Computed values

crystal, system, method, remark, result
regular germanium-germanium bond near the interface of GeO2 on Ge(001), "1.1 Å into the Ge from interface 1, total charge 0, reaction: Ge-Ge + HCl → Ge-Cl + H-Ge", r2SCAN+rVV10, one path at one site in one model; may include a change elsewhere in the stack; an end point may not be fully relaxed; not checked against measurements, energy of the initial state relative to the neutral site alone and HCl in the gas 0.21 eV; energy of the transition state relative to the neutral site alone and HCl in the gas 2.03 eV
regular Al-O bond near the interface of Al2O3-covered In0.5Ga0.5As(001) (cation-terminated), "1.3 Å into the amorphous Al2O3 from interface 1, the upper cation-terminated (001) face of In0.5Ga0.5As against Al2O3, total charge 0, reaction: among the atoms of Al-O + HCl, a step that breaks In-Cl, O-Al, Al-O and O-H and forms As-In, O-H, Al-O and Al-Cl", HISS, one path at one site in one model; an end point may not be fully relaxed; not checked against measurements, energy of the initial state relative to the neutral site alone and HCl in the gas -0.53 eV; energy of the final state relative to the neutral site alone and HCl in the gas 1.05 eV